DFT results

* SrSc4Zn5, (110) thin film, approximately 7 Å thick, indexed in the unit cell of the ordered structure: HSE computed band-gap energy 0.00 eV